Pt$_2$GaSn in Fdd2 was studied in HSE06, where its near-Fermi-level density of states (DOS, window half-width ≈ 0.4 eV) equals 0.282 states/eV per atom.
Within r2SCAN, Nb4MoSi3C8 in P3m1 (-1.6% biaxial strain in the (0001) plane) is found to have a near-Fermi-level density of states (DOS, window half-width ≈ 0.4 eV) of 0.437 states/eV per atom, a strain energy of 8.027 meV atom⁻¹ and an average of the two in-plane principal stresses (tension taken as positive) of -6.365 GPa.
Mg$_4$Pd$_2$GaAl in P-6m2 was studied in r2SCAN (remark: doubtful: the k-mesh, or the interpolation on it, may be too coarse), where its near-Fermi-level density of states (DOS, window half-width ≈ 0.4 eV) equals 0.272 states/eV per atom.
Within PBEsol, MgHg$_2$Hf$_3$Ti$_3$Ag$_3$ in Cmm2 (-0.5% [010] uniaxial strain) is found to have a near-Fermi-level density of states (DOS, window half-width ≈ 0.4 eV) of 0.643 states/eV per atom, a strain energy of 0.154 meV atom⁻¹ and a uniaxial stress σ (positive in tension) of -0.354 GPa.
CoPtPdCu in P4mm (spins parallel) was studied in AM05, where its near-Fermi-level density of states (DOS, window half-width ≈ 0.4 eV) equals 0.882 states/eV per atom, its spin polarization near E$_F$ equals -49.27 % and its max. atomic spin moment m$_s$ equals 1.924 μ_B.
Within r2SCAN, V2O5 in Pmma (on the lattice of Ta2O5) is found to have a near-Fermi-level density of states (DOS, window half-width ≈ 0.4 eV) of 0.215 states/eV per atom.
Within vdW-DF, La$_2$CuO$_4$ in Cmce (+1.5% [010] uniaxial strain) is found to have a near-Fermi-level density of states (DOS, window half-width ≈ 0.4 eV) of 0.147 states/eV per atom.
Within optB86b-vdW, BiTe in Fm-3m is found to have a near-Fermi-level density of states (DOS, window half-width ≈ 0.4 eV) of 0.777 states/eV per atom.